First-principles data

LaAsO3 (space group P21/m)
functional: GGA-PBE
ΔEf: -2.43 eV per atom

Re2NiOs (space group Ama2)
functional: r2SCAN meta-GGA
ΔEf: -0.06 eV per atom

Rb2AgNbS4 (space group Fddd)
functional: r2SCAN+rVV10
ΔEf: -1.16 eV per atom

GdCl3 (gadolinium chloride) (space group R-3c)
functional: r2SCAN meta-GGA
ΔEf: -2.57 eV per atom
lab value: GdCl3 (P63/m): formation enthalpy = -1008 kJ/mol (298 K)

Nb4O5Cl8 (space group P2)
functional: r2SCAN+rVV10
ΔEf: -2.16 eV per atom

SrCo2H6 (space group Pmma)
functional: r2SCAN meta-GGA
ΔEf: -0.26 eV per atom

BaSi3P2S4 (space group P1)
functional: r2SCAN+rVV10
ΔEf: -0.89 eV per atom

CsAgCu2Te2 (space group P-1)
functional: r2SCAN+rVV10
ΔEf: -0.44 eV per atom

Lu2S3 (lutetium sulfide) (space group Pnma)
functional: r2SCAN+rVV10
ΔEf: -2.31 eV per atom

K2PoTe2 (space group Cmce)
functional: r2SCAN+rVV10
ΔEf: -0.85 eV per atom

Hf7Sn3O20 (space group Pc)
functional: r2SCANh
ΔEf: -3.21 eV per atom

MnO2 (manganese dioxide) (space group C2/m)
functional: r2SCAN+U
ΔEf: -1.82 eV per atom
lab value: MnO2 (pyrolusite, β, P42/mnm): formation enthalpy = -520.03 kJ/mol, or -1.7966 eV/atom

tetragonal CsPb2Cl5
functional: r2SCAN+rVV10
ΔEf: -1.71 eV per atom

ScTi2Rh4Sb (space group I4/mmm)
functional: r2SCAN meta-GGA
ΔEf: -0.70 eV per atom

LiThIrSn (space group F-43m)
functional: r2SCAN meta-GGA
ΔEf: -0.72 eV per atom

FeO (space group P4/nmm)
functional: r2SCAN+rVV10
ΔEf: -1.28 eV per atom
lab value: FeO (wustite, Fm-3m): formation enthalpy = -272 kJ/mol (298 K)